Computed values

r²SCAN predicts that Rh3CeB2 [P6/mmm, no. 191] has a 2p orbital population per B atom (occupied states) of 2.3 and a B 2p-band center vs. EF (occupied states) of -4.30 eV. r²SCAN gives In2FeLa [Cmcm, no. 63] a 5s orbital population per In atom (occupied states) of 1.2, an In 5s-band center vs. EF (occupied states) of -5.62 eV, a 5p orbital population per In atom (occupied states) of 2.2 and an In 5p-band center vs. EF (occupied states) of -2.33 eV. r2SCAN+U gives CaLaNiFeO6 [Pc] a 5d orbital population per La atom (occupied states) of 1.2, a La 5d-band center vs. EF (occupied states) of -3.34 eV, a 4f orbital population per La atom (occupied states) of 0.2, a La 4f-band center vs. EF (occupied states) of -2.32 eV, a 3d orbital population per Ni atom (occupied states) of 8.1 and a Ni 3d-band center vs. EF (occupied states) of -3.57 eV. r²SCAN gives PdAg3 [Pm-3m] a 4d orbital population per Pd atom (occupied states) of 9.6, a Pd 4d-band center vs. EF (occupied states) of -1.99 eV, a 4d orbital population per Ag atom (occupied states) of 9.9 and an Ag 4d-band center vs. EF (occupied states) of -4.47 eV. r²SCAN predicts that ZnIrCoFe [F-43m, no. 216] has a 3d orbital population per Fe atom (occupied states) of 6.6, a Fe 3d-band center vs. EF (occupied states) of -3.16 eV, a 3d orbital population per Co atom (occupied states) of 7.9, a Co 3d-band center vs. EF (occupied states) of -2.01 eV, a 5d orbital population per Ir atom (occupied states) of 8.4 and an Ir 5d-band center vs. EF (occupied states) of -2.85 eV. r²SCAN predicts that MgSrGe2O6 [C2/c, no. 15] has a 4s orbital population per Ge atom (occupied states) of 0.5, an occupied Ge 4s band center relative to the valence band maximum of -6.89 eV, a 4p orbital population per Ge atom (occupied states) of 1.0, an occupied Ge 4p band center relative to the valence band maximum of -3.52 eV, a 2p orbital population per O atom (occupied states) of 5.2 and an occupied O 2p band center relative to the valence band maximum of -1.76 eV. r2SCAN+rVV10 predicts that ordered Rb2.5Li0.5Sb [P63/mmc, no. 194] has a 4p orbital population per Rb atom (occupied states) of 6.0, an occupied Rb 4p band center relative to the valence band maximum of -12.17 eV, a 5s orbital population per Sb atom (occupied states) of 1.8, an occupied Sb 5s band center relative to the valence band maximum of -7.39 eV, a 5p orbital population per Sb atom (occupied states) of 4.7 and an occupied Sb 5p band center relative to the valence band maximum of -0.49 eV. r2SCAN+rVV10 gives NpNa2Se3 [C2/m, no. 12] a 6d orbital population per Np atom (occupied states) of 2.3, a 5f orbital population per Np atom (occupied states) of 3.9, an occupied Np 5f band center relative to the valence band maximum of -0.68 eV, a 4p orbital population per Se atom (occupied states) of 4.7 and an occupied Se 4p band center relative to the valence band maximum of -1.59 eV. r²SCAN gives GaZn4Au3 [P4/mmm, no. 123] a 5d orbital population per Au atom (occupied states) of 9.7, an Au 5d-band center vs. EF (occupied states) of -5.23 eV, a 3d orbital population per Zn atom (occupied states) of 10, a Zn 3d-band center vs. EF (occupied states) of -7.96 eV, a 4s orbital population per Ga atom (occupied states) of 1.6 and a Ga 4s-band center vs. EF (occupied states) of -6.48 eV. r2SCAN+rVV10 gives C4H14F4N2O2V [P-1, no. 2] a 2p orbital population per C atom (occupied states) of 2.7, an occupied C 2p band center relative to the valence band maximum of -6.77 eV, a 2p orbital population per O atom (occupied states) of 4.8, an occupied O 2p band center relative to the valence band maximum of -4.66 eV, a 2p orbital population per F atom (occupied states) of 5.6 and an occupied F 2p band center relative to the valence band maximum of -4.87 eV. r²SCAN predicts that Cu2Ni4Mo [Cmmm, no. 65] has a 4d orbital population per Mo atom (occupied states) of 5.4, a Mo 4d-band center vs. EF (occupied states) of -3.35 eV, a 3d orbital population per Ni atom (occupied states) of 8.8, a Ni 3d-band center vs. EF (occupied states) of -1.89 eV, a 3d orbital population per Cu atom (occupied states) of 9.8 and a Cu 3d-band center vs. EF (occupied states) of -2.92 eV. r2SCAN+rVV10 predicts that AgSb6Te10 [R-3m, no. 166] has a 4d orbital population per Ag atom (occupied states) of 9.8, an Ag 4d-band center vs. EF (occupied states) of -4.30 eV, a 5s orbital population per Sb atom (occupied states) of 1.9, a Sb 5s-band center vs. EF (occupied states) of -9.06 eV, a 5p orbital population per Sb atom (occupied states) of 2.8 and a 5s orbital population per Te atom (occupied states) of 1.9. r2SCAN+rVV10 predicts that C14H16O2 [P-1, no. 2] has a 2p orbital population per C atom (occupied states) of 2.8, an occupied C 2p band center relative to the valence band maximum of -4.44 eV, a 1s orbital population per H atom (occupied states) of 0.7, an occupied H 1s band center relative to the valence band maximum of -5.06 eV, a 2p orbital population per O atom (occupied states) of 4.4 and an occupied O 2p band center relative to the valence band maximum of -3.65 eV. r²SCAN predicts that Zn7Cu5Y [Imm2, no. 44] has a 4d orbital population per Y atom (occupied states) of 2.8, an Y 4d-band center vs. EF (occupied states) of -2.34 eV, a 3d orbital population per Cu atom (occupied states) of 9.8, a Cu 3d-band center vs. EF (occupied states) of -3.30 eV, a 3d orbital population per Zn atom (occupied states) of 10 and a Zn 3d-band center vs. EF (occupied states) of -7.56 eV. r²SCAN gives HfZr2Co [Pnma] a 5d orbital population per Hf atom (occupied states) of 3.0, a Hf 5d-band center vs. EF (occupied states) of -1.77 eV, a 4d orbital population per Zr atom (occupied states) of 3.1, a Zr 4d-band center vs. EF (occupied states) of -1.78 eV, a 3d orbital population per Co atom (occupied states) of 7.9 and a Co 3d-band center vs. EF (occupied states) of -2.16 eV. r²SCAN predicts that Ti2AuN [P63/mmc] has a 3d orbital population per Ti atom (occupied states) of 2.7, a Ti 3d-band center vs. EF (occupied states) of -2.60 eV, a 5d orbital population per Au atom (occupied states) of 9.6, an Au 5d-band center vs. EF (occupied states) of -4.90 eV, a 2p orbital population per N atom (occupied states) of 4.1 and a N 2p-band center vs. EF (occupied states) of -5.66 eV. r2SCAN+rVV10 predicts that C14H12N2O3 [P-1, no. 2] has a 2p orbital population per N atom (occupied states) of 3.7 and an occupied N 2p band center relative to the valence band maximum of -4.56 eV. r2SCAN+U gives plutonium(IV) selenite [P21/c, no. 14] a 2p orbital population per O atom (occupied states) of 4.8 and an occupied O 2p band center relative to the valence band maximum of -2.71 eV. r²SCAN predicts that PdNi7Si8 [P-1, no. 2] has a 3d orbital population per Ni atom (occupied states) of 8.9, a Ni 3d-band center vs. EF (occupied states) of -3.03 eV, a 4d orbital population per Pd atom (occupied states) of 9.2, a Pd 4d-band center vs. EF (occupied states) of -5.05 eV, a 3p orbital population per Si atom (occupied states) of 2.9 and a Si 3p-band center vs. EF (occupied states) of -4.71 eV. r²SCAN predicts that Heusler Pd2MnSb [Fm-3m] has a 5p orbital population per Sb atom (occupied states) of 3.7 and a Sb 5p-band center vs. EF (occupied states) of -4.34 eV. r2SCAN+rVV10 predicts that MnPd3Te8 [C2/m] has a 5p orbital population per Te atom (occupied states) of 4.2 and a Te 5p-band center vs. EF (occupied states) of -3.34 eV. r²SCAN gives Ti3Pd4Sn2 [P-3m1] a 5p orbital population per Sn atom (occupied states) of 3.1 and a Sn 5p-band center vs. EF (occupied states) of -3.60 eV. r2SCAN+rVV10 gives ZrGaBa2Se5 [Cmc21, no. 36] a 4p orbital population per Se atom (occupied states) of 4.9 and a Se 4p-band center vs. EF (occupied states) of -3.84 eV. r2SCAN+U gives KNpO11N3 [C2/c, no. 15] a 3p orbital population per K atom (occupied states) of 6.0, an occupied K 3p band center relative to the valence band maximum of -11.01 eV, a 6d orbital population per Np atom (occupied states) of 1.6, an occupied Np 6d band center relative to the valence band maximum of -3.82 eV, a 5f orbital population per Np atom (occupied states) of 3.7 and an occupied Np 5f band center relative to the valence band maximum of -1.51 eV. r²SCAN gives Bi2SnMg8 [C2/m, no. 12] a 6p orbital population per Bi atom (occupied states) of 4.5 and a Bi 6p-band center vs. EF (occupied states) of -3.03 eV. r²SCAN gives GaLaCaO4 [Pnma, no. 62] a 4p orbital population per Ga atom (occupied states) of 0.8, an occupied Ga 4p band center relative to the valence band maximum of -2.45 eV, a 2p orbital population per O atom (occupied states) of 5.0 and an occupied O 2p band center relative to the valence band maximum of -1.27 eV. r²SCAN gives BaCa12 [I4/mmm] a 5p orbital population per Ba atom (occupied states) of 6.0 and a Ba 5p-band center vs. EF (occupied states) of -14.82 eV. r²SCAN gives PuLi2Rb2O6 [R-3m, no. 166] a 4p orbital population per Rb atom (occupied states) of 5.9, an occupied Rb 4p band center relative to the valence band maximum of -9.03 eV, a 6d orbital population per Pu atom (occupied states) of 1.7, an occupied Pu 6d band center relative to the valence band maximum of -3.08 eV, a 5f orbital population per Pu atom (occupied states) of 4.7 and an occupied Pu 5f band center relative to the valence band maximum of -2.19 eV. r²SCAN predicts that SrCuIn [P21/m] has a 3d orbital population per Cu atom (occupied states) of 9.8, a Cu 3d-band center vs. EF (occupied states) of -3.10 eV, a 5s orbital population per In atom (occupied states) of 1.5, an In 5s-band center vs. EF (occupied states) of -5.37 eV, a 5p orbital population per In atom (occupied states) of 2.9 and an In 5p-band center vs. EF (occupied states) of -1.93 eV. r²SCAN predicts that VWNi6 [Pmm2] has a 3d orbital population per V atom (occupied states) of 3.9, a V 3d-band center vs. EF (occupied states) of -2.51 eV, a 5d orbital population per W atom (occupied states) of 5.1, a W 5d-band center vs. EF (occupied states) of -3.69 eV, a 3d orbital population per Ni atom (occupied states) of 8.8 and a Ni 3d-band center vs. EF (occupied states) of -2.38 eV. r2SCAN+rVV10 gives GdLaH2I4 [P-6m2, no. 187] a 1s orbital population per H atom (occupied states) of 1.2, an occupied H 1s band center relative to the valence band maximum of -2.12 eV, a 5p orbital population per I atom (occupied states) of 5.2 and an occupied I 5p band center relative to the valence band maximum of -1.69 eV. r²SCAN gives ZnIrNi2 [Cmmm, no. 65] a 3d orbital population per Ni atom (occupied states) of 8.9, a Ni 3d-band center vs. EF (occupied states) of -1.90 eV, a 5d orbital population per Ir atom (occupied states) of 8.1, an Ir 5d-band center vs. EF (occupied states) of -3.45 eV, a 3d orbital population per Zn atom (occupied states) of 10 and a Zn 3d-band center vs. EF (occupied states) of -7.54 eV.